Computed values

| crystal | symmetry | system | method | remark | largest local magnetic moment (spin contribution) [Bohr magnetons] |
|---|---|---|---|---|---|
| As4Cu2Fe2Sr3 | P-3m1 | neutral missing Cu atom, simulation box of 33 atoms | HSE06 | - | 3.557 |
| Se8Sn2TiV | P1 | - | HISS | - | 1.868 |
| Mg2CoBr6 | P-31m | sheet, 2 layers | vdW-DF2 | - | 2.465 |
| wolframite-type InO4V | P2/c | Re incorporated on the In sublattice, on 1 of 4 sublattice sites | r2SCAN | doubtful | 1.185 |
| Lu6IrO12 | R-3 | - | optB88-vdW | - | 1.545 |
| La2LiO6Re | P21/c | - | r2SCAN | - | 1.032 |
| Fe2Nb2O7 | C2/m | - | MVS | - | 3.687 |
| Cd3InGaO6 | R3m | N substituting for O (site 5 of 6), 16.7% N | rev-vdW-DF2 | doubtful: differences from other cells or methods may come from unequal k-meshes, smearings or other settings | 0.576 |
| Ba4Pd8S15Sb | Cm | - | optB86b-vdW | - | 0.242 |
| NbO4V | C2/c | - | PBEsol+U | - | 1.873 |
| Al6B8CGa2N15 | P1 | - | TM | doubtful: the moment doesn't fit the electron count, so bands are partly filled on this k-mesh | 0.204 |
| Br2Cl2CuRb2 | Cmce | - | PBEsol | - | 0.477 |
| LaNiO3 | R-3c | (11-20) facet, thickness t = 5.4 Å | HSE06 | - | 0.961 |
| Y2VO5 | C2/c | - | PBEsol+U | - | 0.941 |
| cubic Gd2O3 | - | - | r2SCAN | - | 6.750 |
| F6SrVZn | P312 | (11-20) facet, thickness t = 8.1 Å | vdW-DF-cx | - | 2.761 |